Ti2NbV2Fe (space group C2/m) | HSE06 (remark: without LO-TO splitting) | highest optical phonon frequency at Γ 390 cm-1